formula	symmetry	functional	Debye temperature from elastic wave velocities [K]
Ti2CdN	Cmcm, no. 63	DFT (PBEsol)	430.2
Ag2GaBTe4	I-4, no. 82	r2SCAN meta-GGA	203.1
Ga2AlP2As	Imm2	SevenNet-0 (machine-learned potential)	343.6
Al2PAs	Pmn2_1, no. 31	GFN1-xTB (tight binding)	392.7
ScAu2Sn	P4/mmm, no. 123	HSE06 hybrid DFT	211.4
In4PAsSb2	Amm2, no. 38	PET-MAD-S 1.6 (machine-learned potential)	216.5
Pt2CuIn	Pmmm, no. 47	PET-OMat-S (machine-learned potential)	254.7
SnHfO3	R3m, no. 160	DFT (PBEsol)	364.5
InAl3N3P	Pm	DFT (PBEsol)	570.4
PtZnAu2	I4/mmm, no. 139	PET-OMAD-S (machine-learned potential)	202.7
NaBaSeF	P4/nmm, no. 129	DFT (PBEsol)	249.6
In3BiTa4O16	P1, no. 1	DFT (PBEsol)	386.5
RaGaO6I	P312, no. 149	DFT (PBEsol)	340.6
Sr2Ni3	Immm	r2SCAN meta-GGA	245.1
ScInSe2	R-3m, no. 166	r2SCAN meta-GGA	255.1
HfSSe	Pnma	r2SCAN meta-GGA	271.5
Zr4TaAl	Amm2, no. 38	EAM (force field)	209.4
Cu3TaS2Te2	Cmm2, no. 35	r2SCAN meta-GGA	232.7
W2Mo2Ir3Pt	Cmm2, no. 35	DFT (PBEsol)	439.6
BaSrMgIn	F-43m, no. 216	DFT (PBEsol)	187.1
MnCo	P-6m2, no. 187	r2SCAN meta-GGA	612.7
KNa2PO3S	Cm	DFT (PBEsol)	365.8
In2SnGeTe4	P2/m	r2SCAN meta-GGA	179.1
TaNb5	C2/m, no. 12	DFT (PBEsol)	250.9